Calculated properties

When bulk MgO (magnesia, Fm-3m) is measured, the band gap is 7.8 eV. Within WC, the (001) facet of MgO (4.2 Å film) is found to have a computed band gap of 3.5 eV. Within DFT (PBEsol), the (0001) facet of Fe3Sn (No. 194) (8.5 Å film) is found to have a work function of 4.7 eV.